| Formula | Symmetry | Method | Plasma frequency [eV] | Rms Fermi velocity [×10⁵ m/s] | Resistivity times mean free path [×10⁻¹⁶ Ω m²] | Lowest plasma frequency [eV] | Highest plasma frequency [eV] | Resistivity times mean free path along best axis [×10⁻¹⁶ Ω m²] |
|---|---|---|---|---|---|---|---|---|
| Sc3PtGa2 | P4/mmm | r2SCAN | 3.71 | 5.27 | 19.8 | 3.10 | 3.98 | 17.6 |
| V5Ru4Pt | P4/mmm | r2SCAN | 3.16 | 2.50 | 13.8 | 1.83 | 3.65 | 10.5 |